Computed values

1. the Cu adatom on Al-terminated C2/m CuAl(110), ideal cut, lowest-energy termination, cell with β = 125°: RPBE (remark: not checked against measurements; its lowest form is Cu on Al's site plus Al adatom; this ideal face wouldn't be stable in equilibrium) effective energy of formation at 300 °C with respect to the bulk stoichiometric crystal 0.24 eV
2. Hf₂Si₂O₅N₂ (amorphous), reaction Si-N + NH3 → Si-NH2 + H-N of one molecule with one Si-N bond, one bond picked for low TS energy, r = 1.78 Å, attacked Si coordination: 2 O + 2 N, leaving N coordination: 1 Si + 3 Hf (98°, 112°, 136° to the bond): PBE0-D3(BJ) on r2SCAN+rVV10 geometries (remark: barely checked against measurements; a learned potential made the glass; probably about 0.2 eV too low, to judge by coupled cluster on molecules; the search is unsure in glasses with a metal; the highest of 2 saddles; a higher saddle may lie on the way) saddle-point energy (isolated molecule + pristine glass taken as zero) -0.27 eV
3. Pd₂LuSi in Pnma, r2SCAN-optimized geometry, lattice parameters a > b > c: LAK + Boltzmann transport with a constant mean free path (remark: the same calculation in r2SCAN missed its lab check; so anisotropic that a polycrystal's value can lie far from the mean) apparent carrier conc. n_Hall at 295 K (from magnitude of avg. RH) 1.68 ×10²² cm⁻³, μH/λ at 295 K (mean free path λ in nm) 1.31 cm²/Vs
4. the reaction SiCH3* + H* → CH4* + Si* on Si-terminated tetragonal MoSi2(112) precovered with 14.5 O per nm², 1.24 nm² cell: harmonic transition-state theory on optB88-vdW//rev-vdW-DF2 (remark: the same calculation in rev-vdW-DF2 missed its lab check on clean surfaces' barriers; the surface itself rearranges; the layer rearranges into a higher form than its reference, and a lower one may exist; the layer has a lower arrangement that the search missed; may include a further rebuilding of the surface; a lower minimum lies just before the saddle) log10 of the forward rate constant in site⁻¹ s⁻¹ at 200 °C and unit coverages -7.8, log10 of the forward rate constant in site⁻¹ s⁻¹ at 300 °C and unit coverages -4.0, log10 of the forward rate constant in site⁻¹ s⁻¹ at 400 °C and unit coverages -1.4
5. bare Au(111), ordered monolayer of the alkyne C20H38 (R-C≡CH → RCC* + ½ H2, R = octadecyl), 3.92 molecules per nm², 2 per cell: BEEF-vdW on rev-vdW-DF2 geometries (remark: not checked against measurements; without the herringbone reconstruction) reaction energy per molecule relative to the uncoated surface and gas-phase molecules (negative = favorable) -0.31 eV, substrate workfunction (WF) before SAM deposition 5.39 eV
6. bare Ru(0001), methoxo(methyl)bis(methylcyclopentadienyl)hafnium adsorbed on a full inhibitor layer of butanal (bound by butanal → C4H7O* + ½ H2; 3.8 per nm²), 1.57 nm² cell: rev-vdW-DF2//r2SCAN+rVV10 (remark: not checked against measurements) energy change on adsorption of the intact molecule (negative if bound) -0.71 eV
7. MoF₆(ads) on F-precovered Mo(110) with an F areal density of 10.7 × 10^14 cm⁻², cell cross-section 1.12 nm^2: RPBE//rev-vdW-DF2 (remark: the same calculation in rev-vdW-DF2 missed its lab check on clean surfaces; the layer rearranges into a higher form than its reference, and a lower one may exist; the layer has a lower arrangement that the search missed) E_ads (negative if bound) -0.54 eV, change in adsorption energy relative to the clean surface (positive = weaker binding) 0.92 eV
8. a-In₂O₃, O atom (bonded to 3 In; 2.46 Å from the defect) at an O vacancy holding two H (charge +2; as one H on metal and a hydroxyl; the missing O was bonded to 4 In; nearest metals In at 2.1 Å, In at 2.5 Å, In at 2.8 Å, In at 2.9 Å and In at 3.5 Å): LAK on r2SCAN geometries (remark: such values missed their lab check; a learned potential made the glass) ¹⁷O QCC (C_Q) 4.50 MHz
9. Si–N bond rupture upon HF attack on the silicon nitride model compound Si(NH₂)₂F-NHSiH₃ in aqueous media, 4 additional explicit water molecules, 1 M etchant, associative mechanism: ωB97M-V/SMD//B3LYP-D4 (remark: this method missed its lab check; probably overstates the barrier, as another protonated group would leave first; ωB97M-V's Si-N barriers are far below those from measured etch rates) ΔG‡ at 25 °C (maximum rise in G from the reactants or any prior minimum) 56.0 kJ mol⁻¹, log10 of the reaction rate per bond in 1/s from the Eyring equation at 25 °C with 1 M etchant 3.0
10. a-SiO₂ with a free-OH surface coverage of 1.4 groups/nm², etch step (*O)3Si(OH) + HF(g) → (*O)3SiF + H2O(g) (HF replacing OH), Si site with initial Si-O bond lengths of 1.62, 1.63, 1.65 and 1.66 Å, cleavage of the 1.62 Å bond, 1.45 nm² surface cell: HSE06-D3(BJ)//r2SCAN+rVV10 (remark: one patch of a glass that a learned potential made; one site of one small amorphous model; the surface is metastable, as it has a lower form) calculated Eg of the thin slab before reaction, surface states included 6.90 eV, vacuum-aligned HOMO level of the starting slab -8.95 eV, E_LUMO − E_vac of the slab before reaction -2.05 eV, calculated HOMO–LUMO gap of the thin slab at the transition state, including surface states 6.92 eV, calculated thin-slab band gap including surface states after the reaction step and removal of any gaseous product 6.89 eV, highest occupied eigenvalue of the reacted slab, referenced to the vacuum level, with no gas-phase products present -8.98 eV
11. aqueous reaction with reactants H₂O₂ and SiH₂(OH)(PH₂) and products H₂O and SiH₂(OH)(OPH₂), purely implicit solvation in pure water, undissociated molecules at 1 M: LC-ωPBE-D3(BJ)/SMD//B3LYP-D4 (remark: checked against only a few measurements) ΔrG(25 °C) -389.7 kJ mol⁻¹
12. O vacancy with added NH near the interface of amorphous Al2O3 on bixbyite In2O3(001), located in bixbyite-type In₂O₃ at a distance of 0.0 Å from interface 1: DFT-HSE06 (remark: one site in one model) total spin magnetic moment (q = +2) 0.00 Bohr magnetons